First-principles data

rock-salt MgO with 1 Zr for Mg and 2 Li for Mg in 16 formula units, lowest arrangement found, stress-free, space group Cm, pseudocubic axes a ≤ b ≤ c / DFT-PBEsol (remark: not checked against measurements; includes local shifts around the defects) / average a-axis polar displacement of magnesium atoms: 0.004 Å / average b-axis polar displacement of magnesium atoms: 0.000 Å / average polar shift of Mg in the c direction: 0.005 Å / ionic polarization calculated from formal charges: 0.9 μC cm⁻²
(Sc_Mg)_2(V_Mg)_1 in rock-salt MgO, 16-f.u. cell, lowest arrangement found, stress-free, space group Fmm2, pseudocubic axes a ≤ b ≤ c / DFT-PBEsol (remark: not checked against measurements; includes local shifts around the defects) / average a-axis polar displacement of magnesium atoms: 0.007 Å / average b-axis polar displacement of magnesium atoms: 0.007 Å / average polar shift of Mg in the c direction: 0.000 Å / ionic polarization calculated from formal charges: 0.1 μC cm⁻²